rev-vdW-DF2 gives the band of the O-H stretch of weakly hydrogen-bonded OH bonded to Si (2 modes per cell) at the reacting site after the step O-SiMe3* + ZrCl4 → O-ZrCl3* + SiMe3Cl (earlier: SiMe3(NMe2) binds at O-H and loses NMe2 as HNMe2) on α-cristobalite SiO2(101) with 4.9 single silanols per nm² (1.6 nm² cell) (remark: the product may have lower forms) an avg. bond length (stretching bonds) of 0.974 Å. HSE06 gives Sn on Hf's site next to Y on Hf's site in monoclinic HfO2 (P21/c) (charge +1, spin 1, about C1 symmetry, nucleus: O with 3 Hf at 2.05 to 2.21 Å, 2.59 Å from the atom with the most spin) a ¹⁷O A_iso of -8.81 MHz, a uniaxial hyperfine constant b of the oxygen-17 nucleus (A∥ = a + 2b) of -8.44 MHz, a quadrupolar coupling constant χ of oxygen-17 of -2.31 MHz, a η_EFG of 0.68, a Voronoi atomic spin population ρ of 0.098 electrons and a spin-up minus spin-down s occupation in the atom's PAW sphere of 0.003 electrons.